Relaxed structures from a DFT study of interstitial Be at the Sb core of the 90° Shockley partial in GaSb (F-43m)

They can include metastable forms and reference structures, such as a clean host or a free molecule. Learned potentials proposed many of the starting structures, and made any amorphous part.

The defect in the dipole's cell (BeGa288Sb288), relaxed in r2SCAN:
577
Lattice="21.2393 -21.3152 0.0118 23.7565 21.3152 -0.032 0 0 17.3492" pbc="T T T"
Sb 22.121 -18.21 0.019
Ga 24.597 -17.311 0.017
Sb 16.963 -14.656 0.014
Sb 24.484 -14.654 0.01
Ga 19.47 -13.762 0.015
Ga 26.95 -13.719 0.004
Sb 11.877 -11.132 0.017
Sb 19.434 -11.098 0.01
Sb 26.912 -11.079 -0.001
Ga 21.942 -10.214 0.006
Sb 21.97 -7.553 0.008
Ga 16.974 -6.657 0
Ga 24.474 -6.661 0.004
Ga 31.904 -6.717 0.002
Ga 9.31 -6.632 0.015
Sb 31.95 -4.081 0.011
Sb 9.221 -3.963 0.02
Sb 17.095 -3.992 -0.004
Sb 24.581 -4.002 0.009
Sb 39.197 -4.047 0.009
Ga 4.163 -3.108 0.019
Ga 19.644 -3.114 0.001
Ga 27.085 -3.101 0.005
Sb 19.992 -0.464 0.001
Sb 41.362 -0.469 0.007
Sb 27.337 -0.444 0.011
Ga 1.261 0.449 0.04
Ga 22.504 0.456 -0.011
Ga 29.839 0.466 0.01
Sb 38.341 3.023 0.011
Sb 22.848 3.103 -0.003
Sb 15.518 3.235 -0.001
Ga 33.088 3.817 -0.01
Ga 25.374 4.006 0
Ga 40.825 3.997 -0.004
Ga 17.996 4.057 -0.002
Sb 33.093 6.534 -0.013
Sb 18.07 6.691 -0.001
Sb 25.501 6.665 -0.004
Ga 28.026 7.54 -0.002
Ga 35.619 7.476 -0.009
Ga 20.553 7.571 -0.007
Sb 20.578 10.219 -0.005
Sb 28.068 10.206 -0.006
Ga 15.615 11.06 0.01
Ga 23.068 11.109 -0.011
Ga 30.589 11.081 0.002
Sb 15.588 13.696 0.037
Sb 23.032 13.764 -0.012
Sb 30.563 13.755 -0.008
Ga 18.051 14.625 -0.008
Ga 25.526 14.652 -0.014
Sb 25.422 17.311 -0.017
Ga 20.411 18.191 -0.007
Ga 34.438 -3.245 0.056
Sb 3.797 -0.45 0.102
Ga 8.603 0.433 0.081
Ga 38.838 0.374 0.106
Sb 34.83 -0.631 0.203
Ga 14.943 0.675 0.337
Ga 12.655 0.665 1.343
Sb 13.226 -3.87 2.006
Sb 11.875 3.157 2.027
Sb 30.631 -11.087 2.142
Ga 13.172 -6.562 2.095
Ga 15.85 -3.051 2.144
Sb 31.043 -0.495 2.124
Ga 7.036 4.059 2.124
Ga 14.288 4.151 2.131
Ga 9.421 7.599 2.1
Sb 18.387 -18.203 2.185
Ga 20.874 -17.301 2.187
Sb 20.747 -14.646 2.179
Sb 28.19 -14.616 2.154
Ga 15.648 -13.812 2.183
Ga 23.239 -13.759 2.175
Sb 15.646 -11.121 2.172
Sb 23.195 -11.102 2.171
Ga 33.134 -10.266 2.153
Ga 10.624 -10.184 2.186
Ga 18.166 -10.218 2.181
Ga 25.684 -10.203 2.171
Sb 25.707 -7.552 2.169
Sb 33.122 -7.641 2.153
Sb 10.637 -7.482 2.178
Sb 18.202 -7.543 2.188
Ga 20.727 -6.665 2.179
Ga 28.201 -6.672 2.157
Ga 35.589 -6.741 2.219
Sb 5.467 -3.974 2.196
Sb 20.846 -4 2.19
Sb 28.292 -4.018 2.16
Ga 23.368 -3.1 2.179
Ga 30.786 -3.148 2.173
Ga 38.03 -3.086 2.185
Ga 7.974 -3.027 2.231
Sb 37.475 -0.513 2.178
Sb 16.398 -0.432 2.244
Sb 23.641 -0.443 2.195
Ga 18.889 0.445 2.203
Ga 26.159 0.472 2.181
Ga 42.557 0.464 2.158
Sb 34.302 2.964 2.223
Sb 4.599 3.101 2.175
Sb 19.146 3.101 2.17
Sb 26.616 3.107 2.167
Ga 36.954 3.821 2.172
Ga 21.641 4.001 2.17
Ga 29.196 3.972 2.169
Sb 36.884 6.538 2.16
Sb 29.289 6.642 2.165
Sb 21.764 6.66 2.164
Sb 14.351 6.763 2.164
Ga 31.849 7.466 2.173
Ga 16.849 7.565 2.167
Ga 24.264 7.56 2.164
Sb 16.858 10.199 2.173
Sb 24.309 10.221 2.162
Sb 31.874 10.171 2.162
Ga 19.335 11.099 2.163
Ga 26.816 11.111 2.161
Sb 19.296 13.746 2.16
Sb 26.796 13.776 2.159
Ga 21.776 14.638 2.158
Ga 29.306 14.673 2.163
Sb 21.669 17.289 2.153
Ga 24.141 18.191 2.15
Sb 23.817 20.851 2.163
Sb 35.592 -4.107 2.264
Ga 33.571 0.374 2.337
Ga 5.096 0.457 2.255
Sb 7.684 -0.362 2.418
Sb 12.663 -0.38 3.873
Ga 12.075 -2.98 4.226
Ga 38.859 0.417 4.209
Ga 10.675 4.111 4.228
Sb 16.976 -14.654 4.345
Sb 24.479 -14.655 4.345
Ga 19.482 -13.762 4.347
Ga 26.958 -13.764 4.338
Sb 19.445 -11.1 4.343
Sb 26.906 -11.117 4.335
Ga 14.39 -10.172 4.329
Ga 21.951 -10.216 4.341
Ga 29.389 -10.244 4.317
Sb 21.984 -7.555 4.34
Sb 29.382 -7.612 4.325
Sb 14.407 -7.476 4.304
Ga 31.882 -6.829 4.319
Ga 24.486 -6.656 4.337
Sb 31.889 -4.216 4.314
Sb 39.228 -4.052 4.336
Sb 24.602 -3.999 4.336
Ga 27.107 -3.103 4.329
Sb 27.376 -0.451 4.326
Sb 41.383 -0.462 4.319
Ga 29.887 0.418 4.287
Ga 1.265 0.457 4.347
Sb 30.435 3.046 4.348
Sb 15.434 3.106 4.278
Sb 22.856 3.108 4.341
Sb 38.355 3.056 4.332
Sb 8.206 3.227 4.327
Ga 17.922 3.983 4.331
Ga 25.384 4.013 4.332
Ga 40.848 4.001 4.316
Sb 18.039 6.637 4.332
Sb 10.656 6.741 4.255
Sb 25.513 6.676 4.331
Ga 20.527 7.538 4.33
Ga 35.63 7.489 4.328
Ga 13.131 7.608 4.332
Ga 28.038 7.564 4.325
Sb 13.123 10.232 4.332
Sb 20.564 10.192 4.327
Sb 28.091 10.235 4.325
Ga 15.622 11.06 4.339
Ga 23.054 11.093 4.331
Ga 30.62 11.128 4.321
Sb 15.604 13.691 4.35
Sb 23.022 13.75 4.328
Sb 30.628 13.82 4.321
Ga 18.065 14.621 4.335
Ga 25.514 14.639 4.326
Sb 25.402 17.297 4.323
Ga 20.437 18.195 4.324
Sb 22.128 -18.205 4.357
Ga 24.605 -17.306 4.355
Sb 11.881 -11.123 4.351
Ga 16.949 -6.616 4.354
Ga 9.393 -6.513 4.355
Sb 17.035 -3.941 4.367
Sb 9.417 -3.799 4.36
Ga 34.317 -3.286 4.438
Ga 4.134 -3.121 4.354
Ga 19.604 -3.091 4.355
Sb 3.775 -0.46 4.36
Sb 19.945 -0.439 4.44
Ga 15.145 0.432 4.393
Ga 22.479 0.46 4.392
Ga 33.071 3.855 4.402
Sb 33.097 6.561 4.374
Ga 8.793 0.661 4.686
Sb 33.875 -0.686 4.846
Ga 11.074 0.651 5.699
Sb 31.252 -0.639 6.277
Sb 37.774 -0.482 6.415
Sb 11.823 3.142 6.376
Ga 9.429 7.584 6.443
Sb 18.374 -18.208 6.527
Ga 20.866 -17.309 6.528
Sb 20.742 -14.65 6.521
Sb 28.188 -14.608 6.523
Ga 15.703 -13.754 6.511
Ga 23.236 -13.766 6.518
Sb 15.673 -11.081 6.495
Sb 23.191 -11.107 6.513
Sb 30.634 -11.093 6.483
Ga 10.626 -10.182 6.518
Ga 18.191 -10.203 6.51
Ga 25.681 -10.212 6.502
Ga 33.123 -10.236 6.512
Sb 25.702 -7.56 6.505
Sb 33.118 -7.611 6.512
Sb 10.635 -7.483 6.522
Sb 18.226 -7.538 6.505
Ga 35.611 -6.785 6.533
Ga 20.748 -6.66 6.507
Ga 28.197 -6.691 6.496
Ga 13.167 -6.563 6.492
Sb 5.441 -4.009 6.513
Sb 20.872 -4 6.506
Sb 28.273 -4.046 6.498
Sb 13.212 -3.869 6.481
Ga 30.766 -3.226 6.462
Ga 7.937 -3.055 6.51
Ga 23.398 -3.099 6.507
Ga 37.989 -3.148 6.487
Sb 23.733 -0.449 6.523
Ga 26.247 0.472 6.508
Ga 42.573 0.46 6.489
Sb 4.597 3.117 6.516
Sb 19.118 3.092 6.509
Sb 26.616 3.117 6.502
Ga 14.305 4.013 6.464
Ga 21.627 3.994 6.502
Ga 29.173 3.997 6.483
Ga 37.056 3.969 6.506
Ga 7.046 4.071 6.524
Sb 36.953 6.641 6.496
Sb 14.329 6.664 6.484
Sb 21.755 6.656 6.502
Sb 29.283 6.663 6.497
Ga 16.819 7.529 6.495
Ga 31.824 7.531 6.507
Ga 24.26 7.55 6.497
Sb 16.848 10.17 6.501
Sb 24.305 10.21 6.498
Sb 31.863 10.213 6.499
Ga 19.331 11.069 6.496
Ga 26.813 11.095 6.495
Sb 19.306 13.715 6.49
Sb 26.785 13.758 6.494
Ga 21.778 14.639 6.498
Ga 29.294 14.642 6.488
Sb 21.68 17.295 6.494
Ga 24.153 18.201 6.498
Sb 23.862 20.868 6.507
Sb 35.585 -4.158 6.563
Ga 15.8 -3.01 6.557
Sb 7.348 -0.437 6.617
Ga 4.871 0.455 6.564
Ga 18.644 0.453 6.594
Sb 34.533 3.035 6.568
Sb 16.049 -0.348 6.744
Ga 35.306 0.457 6.752
Sb 11.068 -0.415 8.21
Ga 30.136 0.444 8.549
Sb 14.442 -7.522 8.64
Sb 39.221 -4.088 8.639
Ga 11.718 -3.011 8.555
Sb 27.54 -0.448 8.61
Ga 38.893 0.408 8.608
Sb 30.476 3.089 8.623
Ga 10.688 4.092 8.561
Sb 10.646 6.72 8.611
Ga 13.13 7.571 8.649
Sb 22.129 -18.207 8.701
Ga 24.603 -17.307 8.696
Sb 16.972 -14.648 8.688
Sb 24.489 -14.648 8.687
Ga 19.479 -13.756 8.691
Ga 26.955 -13.712 8.68
Sb 11.884 -11.109 8.691
Sb 19.442 -11.091 8.686
Sb 26.92 -11.07 8.674
Ga 14.404 -10.203 8.668
Ga 21.95 -10.207 8.682
Ga 29.413 -10.198 8.652
Sb 29.431 -7.554 8.664
Sb 21.984 -7.545 8.682
Ga 16.978 -6.65 8.676
Ga 24.492 -6.651 8.677
Ga 31.926 -6.694 8.678
Ga 9.31 -6.631 8.692
Sb 9.219 -3.962 8.697
Sb 17.098 -3.987 8.671
Sb 24.614 -3.99 8.678
Sb 31.976 -4.048 8.667
Ga 4.167 -3.11 8.699
Ga 19.646 -3.108 8.677
Ga 27.127 -3.088 8.665
Sb 19.995 -0.459 8.678
Sb 41.398 -0.467 8.659
Ga 1.279 0.453 8.739
Ga 22.508 0.459 8.664
Sb 38.353 3.046 8.675
Sb 8.269 3.111 8.664
Sb 22.85 3.107 8.672
Sb 15.515 3.235 8.675
Ga 33.084 3.91 8.673
Ga 25.379 4.009 8.667
Ga 40.846 4.004 8.671
Ga 17.991 4.062 8.672
Sb 33.101 6.6 8.661
Sb 18.066 6.695 8.67
Sb 25.502 6.668 8.67
Ga 28.027 7.543 8.667
Ga 35.635 7.508 8.661
Ga 20.55 7.574 8.67
Sb 13.122 10.2 8.656
Sb 20.577 10.22 8.672
Sb 28.068 10.208 8.669
Ga 15.62 11.035 8.67
Ga 23.068 11.109 8.667
Ga 30.589 11.083 8.677
Sb 15.602 13.663 8.683
Sb 23.034 13.763 8.667
Sb 30.563 13.757 8.668
Ga 18.065 14.587 8.651
Ga 25.528 14.652 8.666
Sb 25.426 17.309 8.667
Ga 20.421 18.184 8.657
Ga 34.483 -3.265 8.777
Sb 3.809 -0.451 8.789
Ga 8.601 0.432 8.76
Ga 14.935 0.677 9.015
Sb 34.983 -0.675 9.16
Ga 12.65 0.665 10.023
Sb 37.582 -0.647 10.642
Sb 13.227 -3.868 10.681
Sb 11.873 3.156 10.704
Sb 28.189 -14.616 10.831
Sb 15.649 -11.117 10.846
Sb 23.201 -11.098 10.847
Sb 30.626 -11.089 10.819
Ga 33.121 -10.262 10.836
Ga 25.69 -10.196 10.847
Sb 33.108 -7.635 10.842
Sb 25.72 -7.543 10.844
Ga 28.216 -6.659 10.834
Ga 13.173 -6.56 10.771
Sb 28.317 -4.003 10.834
Ga 38.012 -3.255 10.821
Ga 23.385 -3.093 10.841
Ga 30.82 -3.144 10.844
Ga 15.85 -3.05 10.819
Sb 31.122 -0.491 10.803
Sb 23.708 -0.441 10.831
Ga 26.259 0.462 10.777
Ga 42.536 0.462 10.839
Sb 19.144 3.106 10.843
Sb 26.634 3.107 10.825
Ga 36.937 3.835 10.83
Ga 21.64 4.006 10.842
Ga 29.211 3.965 10.822
Ga 7.035 4.06 10.802
Ga 14.285 4.15 10.807
Sb 36.885 6.55 10.827
Sb 29.297 6.64 10.827
Sb 21.762 6.663 10.84
Sb 14.351 6.761 10.841
Ga 9.417 7.598 10.776
Ga 16.849 7.562 10.841
Ga 24.264 7.561 10.838
Sb 16.858 10.193 10.845
Sb 24.309 10.22 10.839
Sb 31.873 10.183 10.842
Ga 19.334 11.097 10.841
Ga 26.816 11.109 10.838
Sb 19.293 13.745 10.841
Sb 26.795 13.773 10.839
Ga 21.773 14.637 10.834
Ga 29.306 14.67 10.842
Sb 21.662 17.289 10.829
Ga 24.133 18.192 10.829
Sb 23.801 20.852 10.846
Sb 18.387 -18.203 10.864
Ga 20.875 -17.299 10.867
Sb 20.748 -14.644 10.857
Ga 15.651 -13.809 10.856
Ga 23.241 -13.755 10.852
Ga 10.627 -10.18 10.865
Ga 18.169 -10.215 10.855
Sb 10.638 -7.479 10.855
Sb 18.207 -7.54 10.861
Ga 35.608 -6.859 10.884
Ga 20.733 -6.66 10.851
Sb 35.598 -4.251 10.931
Sb 5.467 -3.977 10.877
Sb 20.858 -3.995 10.859
Ga 7.973 -3.029 10.91
Sb 16.397 -0.431 10.917
Ga 18.886 0.45 10.874
Ga 5.1 0.457 10.942
Sb 34.282 3.02 10.884
Sb 4.601 3.1 10.854
Ga 31.85 7.483 10.858
Sb 7.686 -0.363 11.099
Ga 33.577 0.446 11.071
Sb 12.664 -0.382 12.55
Ga 12.076 -2.982 12.903
Ga 38.702 0.399 12.939
Ga 29.88 0.485 12.907
Ga 10.674 4.111 12.903
Sb 10.656 6.74 12.929
Sb 22.129 -18.205 13.035
Ga 24.605 -17.302 13.032
Sb 16.961 -14.669 13.02
Sb 24.484 -14.649 13.021
Ga 19.47 -13.771 13.023
Ga 26.963 -13.752 13.013
Sb 11.882 -11.129 13.027
Sb 19.44 -11.108 13.018
Sb 26.918 -11.101 13.01
Ga 14.389 -10.176 13.005
Ga 21.947 -10.219 13.015
Ga 29.402 -10.213 12.993
Sb 21.983 -7.557 13.012
Sb 29.411 -7.573 13.004
Sb 14.408 -7.479 12.979
Ga 24.485 -6.653 13.007
Ga 31.906 -6.731 13.009
Ga 16.95 -6.617 13.027
Ga 9.394 -6.515 13.033
Sb 31.95 -4.095 13.018
Sb 24.605 -3.995 13.004
Sb 39.208 -4.047 13.037
Sb 17.039 -3.942 13.038
Sb 9.418 -3.802 13.037
Ga 4.126 -3.122 13.031
Ga 19.609 -3.089 13.022
Ga 27.113 -3.098 12.997
Sb 3.763 -0.461 13.038
Sb 41.277 -0.47 12.955
Sb 27.38 -0.44 12.981
Ga 1.249 0.455 13.028
Ga 22.507 0.456 13.031
Sb 38.311 3.05 12.99
Sb 15.435 3.104 12.952
Sb 22.861 3.105 13.005
Sb 30.443 3.086 13.025
Sb 8.207 3.226 13.004
Ga 17.922 3.987 13.006
Ga 25.39 4.005 12.995
Ga 40.823 3.983 12.989
Sb 18.037 6.642 13.011
Sb 25.516 6.669 12.999
Ga 20.525 7.541 13.007
Ga 35.627 7.48 13.007
Ga 13.129 7.607 13.007
Ga 28.043 7.552 12.996
Sb 13.121 10.229 13.007
Sb 20.56 10.196 13.008
Sb 28.093 10.226 12.999
Ga 15.628 11.033 13.023
Ga 23.051 11.094 13.007
Ga 30.619 11.126 13.004
Sb 15.611 13.655 13.042
Sb 23.015 13.751 13.006
Sb 30.628 13.818 13.001
Ga 18.055 14.621 13.015
Ga 25.508 14.639 13.003
Sb 25.394 17.296 13.001
Ga 20.416 18.195 12.993
Ga 34.43 -3.253 13.081
Sb 34.801 -0.635 13.124
Sb 19.964 -0.439 13.095
Ga 15.146 0.431 13.067
Ga 33.093 3.86 13.107
Sb 33.094 6.562 13.055
Ga 8.797 0.661 13.365
Ga 11.076 0.652 14.375
Sb 30.769 -0.61 15.142
Sb 11.824 3.143 15.05
Ga 14.307 4.012 15.138
Ga 9.428 7.585 15.115
Sb 18.352 -18.213 15.199
Ga 20.848 -17.317 15.199
Sb 20.733 -14.658 15.195
Sb 28.188 -14.607 15.197
Ga 15.675 -13.787 15.187
Ga 23.227 -13.773 15.191
Sb 15.659 -11.105 15.17
Sb 23.183 -11.115 15.187
Sb 30.632 -11.092 15.157
Ga 10.626 -10.191 15.196
Ga 18.178 -10.217 15.183
Ga 25.672 -10.22 15.175
Ga 33.119 -10.232 15.181
Sb 25.683 -7.572 15.18
Sb 33.113 -7.606 15.185
Sb 10.637 -7.49 15.197
Sb 18.218 -7.549 15.178
Ga 35.61 -6.802 15.214
Ga 20.74 -6.667 15.179
Ga 28.175 -6.709 15.173
Ga 13.167 -6.567 15.168
Sb 35.593 -4.183 15.239
Sb 28.227 -4.069 15.181
Sb 5.44 -4.01 15.187
Sb 20.865 -4.006 15.175
Sb 13.215 -3.872 15.156
Ga 30.716 -3.261 15.184
Ga 7.935 -3.056 15.184
Ga 23.391 -3.105 15.176
Ga 37.975 -3.119 15.198
Ga 15.804 -3.012 15.23
Sb 23.714 -0.454 15.183
Sb 37.704 -0.461 15.217
Ga 42.485 0.446 15.152
Ga 4.871 0.454 15.233
Ga 26.216 0.48 15.165
Sb 34.488 2.854 15.224
Sb 4.598 3.116 15.19
Sb 19.121 3.091 15.179
Sb 26.606 3.119 15.176
Ga 36.998 3.895 15.194
Ga 21.632 3.988 15.171
Ga 29.162 3.993 15.176
Ga 7.045 4.072 15.198
Sb 36.923 6.586 15.174
Sb 14.331 6.662 15.157
Sb 21.758 6.651 15.174
Sb 29.281 6.659 15.175
Ga 16.82 7.531 15.179
Ga 24.263 7.544 15.169
Ga 31.827 7.516 15.195
Sb 16.847 10.172 15.194
Sb 24.306 10.205 15.17
Sb 31.864 10.202 15.18
Ga 19.326 11.081 15.176
Ga 26.813 11.09 15.168
Sb 19.291 13.731 15.179
Sb 26.784 13.753 15.166
Ga 21.766 14.646 15.172
Ga 29.291 14.642 15.163
Sb 21.66 17.303 15.17
Ga 24.135 18.204 15.169
Sb 23.804 20.866 15.169
Sb 7.348 -0.438 15.29
Ga 33.301 -0.416 15.336
Ga 18.659 0.45 15.258
Be 35.464 0.497 15.319
Sb 16.06 -0.35 15.413
Sb 11.071 -0.415 16.882
Ga 11.719 -3.011 17.228
Ga 10.69 4.094 17.235
Ga 14.396 -10.216 17.342
Ga 29.405 -10.211 17.326
Sb 29.412 -7.571 17.338
Sb 14.439 -7.533 17.314
Sb 8.271 3.112 17.336
Sb 30.429 3.07 17.327
Sb 10.648 6.723 17.283
Ga 13.133 7.571 17.319
Sb 13.126 10.201 17.322
